{"compound": "dissociation of [Sc(C2H6O7P2)(H2O)5]⁺ into [Sc(C2H5O7P2)(H2O)4], H2O and H⁺ in water", "system": "ligand, in any protonation state: 1-hydroxyethane-1,1-diphosphonate", "method": "LC-ωPBE-D3(BJ)/SMD//B3LYP-D4 with no outer waters and a literature proton hydration energy", "remark": "the same calculation in ωB97M-V/SMD missed its lab check; the method's mean absolute error on like measurements is 4.1 log units", "−log₁₀ K_a (T = 25 °C)": 1.3}
{"compound": "amorphous ternary oxide containing gallium and zinc in a mole ratio of 1 to 2", "system": "Ga atom (bonded to 4 O; 2.85 Å from the defect) at interstitial H (charge +1; as a hydroxyl; nearest metals Ga at 2.4 Å, Zn at 2.5 Å, Zn at 2.6 Å, Zn at 2.8 Å and Ga at 2.9 Å)", "method": "r²SCAN", "remark": "not checked against measurements; a learned potential made the glass; includes a lasting rearrangement of the glass; without the cell's charged background, about 0.2 eV higher per unit of positive charge; with the core hole its sign may differ", "ΔE_B(Ga 1s, initial state) with respect to the pristine-film Ga average [eV]": 0.11, "initial-state gallium 1s core-electron binding energy minus that of the same atom without the defect [eV]": 0.02}
{"compound": "Si(110), with one H on each top Si atom, then modified (added HF: 1.6 per nm²)", "system": "recoil ejection of F from the surface, kick along the outward normal to the F atom, which has 1 F-Si bond to the surface and is outermost, 1.25 nm² cell at 0 K", "method": "r²SCAN", "initial length of the F–Si bond to the surface [Å]": 1.60, "Bader partial charge on the recoil fluorine atom before it is kicked [e]": -0.84}
{"compound": "ZrN", "space_group": "Fm-3m", "system": "triaxial tension, σ_1 = σ_2 = σ_3", "method": "RPBE", "stress under hydrostatic tension at 0.8% mean linear strain [GPa]": 5.37, "stress under hydrostatic tension at 2% mean linear strain [GPa]": 12.4, "stress under hydrostatic tension at 4% mean linear strain [GPa]": 21.5, "stress under hydrostatic tension at 6% mean linear strain [GPa]": 28.2}
{"compound": "clean Al(111) single-crystal surface", "system": "ordered monolayer of the phosphonic acid C12H27O3P (R-PO(OH)2 → RPO3H* + ½ H2, R = dodecyl), packing density 4.15 molecules/nm², 2 per supercell", "method": "rev-vdW-DF2", "remark": "not checked against measurements; a thicker slab binds a little more weakly", "reaction energy per molecule relative to the uncoated surface and gas-phase molecules (negative = favorable) [eV]": -3.40, "grafting energy per unit area from the vapour onto the ungrafted surface (negative = favourable) [eV/nm²]": -14.1}
{"compound": "gaseous CrCp(NH2)", "system": "name: amido(cyclopentadienyl)chromium", "method": "ωB97M-V//ωB97X-D3(BJ)", "Cr 3d character of the excess-electron orbital in the relaxed anion [%]": 66, "C 2p character of the excess-electron orbital in the relaxed anion [%]": 13, "N 2p character of the excess-electron orbital in the relaxed anion [%]": 9, "Cr 4s character of the excess-electron orbital in the relaxed anion [%]": 8, "r.m.s. radius of the attached electron's orbital in the geometry-optimised anion [Å]": 1.6}
{"compound": "monoclinic HfO2", "space_group": "P21/c", "system": "fluorine–strontium defect pair (F_i–Sr_Hf), charge -3, atom: F with 3 Hf at 2.21 to 2.82 Å, 7 O at 2.36 to 2.75 Å and 1 Sr at 2.48 Å, part of the defect", "method": "r²SCAN", "F Bader charge q (ground state) [e]": -0.81}
{"compound": "substrate-free GeO2 film (tetragonal rutile, P42/mnm) with (110) orientation and 4 layers of cations", "system": "2×1 supercell, 2 NH3 adsorbed on each surface per 36 Å² cell", "method": "r2SCAN+rVV10", "remark": "not checked against measurements", "cation interlayer relaxation Δd_1,2 vs. bulk (counted from the surface inward, top and bottom averaged) [%]": 0.1, "cation interlayer relaxation Δd_2,3 vs. bulk (counted from the surface inward, top and bottom averaged) [%]": -0.1}
{"compound": "Rh(100) surface reaction between an adsorbed hfac ligand and N2H4* that produces H(hfac)* and NH2NH*", "system": "Hhfac: hexafluoroacetylacetone (enol), hfac: hexafluoroacetylacetonate", "method": "rev-vdW-DF2", "remark": "not checked against measurements", "Δ_rE for separately adsorbed species [eV]": -0.39}
{"compound": "amorphous ternary oxide containing indium and zinc in a mole ratio of 1 to 5", "system": "O atom (bonded to 2 In and 2 Zn; 3.65 Å from the defect) at an O vacancy holding two H (charge +2; as one H on metal and a hydroxyl; the missing O was bonded to 4 Zn; nearest metals Zn at 1.9 Å, Zn at 2.0 Å, Zn at 2.2 Å, Zn at 2.4 Å and Zn at 2.7 Å)", "method": "HSE06 on r2SCAN geometries", "remark": "such values missed their lab check; a learned potential made the glass", "NQCC C_Q for ¹⁷O [MHz]": 1.91}
{"compound": "rutile GeO2:F (P42/mnm) with F_O on 3.12% of O sites, 2.2×10²¹ cm⁻³", "system": "periodic dopants in the neutral charge state, lattice vectors of the r2SCAN-relaxed undoped host, spin-orbit effects omitted", "method": "TASK on r2SCAN geometries", "remark": "not checked against measurements", "Fermi level relative to the conduction band minimum of the undoped host at the same electron concentration with a jellium background [eV]": 1.501}
{"compound": "cubic Sc2O3", "system": "scandium-site zirconium, Sc site, CN = 6 (O), d_avg = 2.12 Å, M = 0 μB (q = +1), 1 μB (q = 0)", "method": "HSE06", "remark": "one charge is never the lowest (negative U); such values missed their lab check", "lattice relaxation energy in charge state +1, starting from the relaxed structure of charge state 0 [eV]": 1.35, "Huang–Rhys factor in charge state +1, starting from the geometry of charge state 0": 29, "effective mode energy in charge state +1, one-dimensional +1/0 configuration coordinate [meV]": 41, "effective mode energy in charge state 0, one-dimensional +1/0 configuration coordinate [meV]": 38, "emission FWHM at 0 K for hole capture in charge state 0 [eV]": 0.62}
{"compound": "ordered Hf0.5Zr0.5O2", "space_group": "Pc", "system": "strontium–scandium defect pair (Sr_Hf–Sc_Hf), alloy with ordered site occupancies, energetically preferred defect structure taken separately for each charge", "method": "HSE06", "remark": "the pair may not be bound; not checked against measurements", "relaxation volume in charge state -3 with the Fermi level at the valence band maximum [Å3]": 16.4, "charge-state -3 relaxation volume, Fermi level pinned to the conduction band edge [Å3]": 11.2, "slope of defect formation energy vs. (001) biaxial tensile strain, charge state -3, Fermi level at VBM [meV/%]": -264, "dE^f/dε under [100] uniaxial tension, charge state -3, E_F = E_V [meV/%]": -10}
{"compound": "gaseous Si(NMe2)(OMe)3", "system": "name: (dimethylamino)trimethoxysilane", "method": "binary-encounter-Bethe (BEB) theory on G0W0 levels//ωB97X-D3(BJ)", "remark": "not checked against measurements", "total EI cross section (70 eV) [Å²]": 25.4, "total EI cross section (100 eV) [Å²]": 25.1, "total EI cross section (200 eV) [Å²]": 20.4, "total EI cross section (500 eV) [Å²]": 12.2, "total EI cross section (1000 eV) [Å²]": 7.41}
{"compound": "H-transfer step from adsorbed NHN to the Pt(111) surface, NHN* → N2* + H*", "method": "rev-vdW-DF2", "remark": "this method missed its lab check; the saddle is mainly another motion than the bond's breaking", "E_TS − E_IS, with the adsorbed reactant as initial state [eV]": 0.76}
{"compound": "amorphous In-Zn oxide (In:Zn = 5:1)", "system": "O atom (bonded to 3 In at 2.04 to 2.07 Å), defect-free, quenched sample 3", "method": "LAK on r2SCAN geometries", "remark": "such values missed their lab check; a learned potential made the glass", "NQCC C_Q for ¹⁷O [MHz]": 4.65}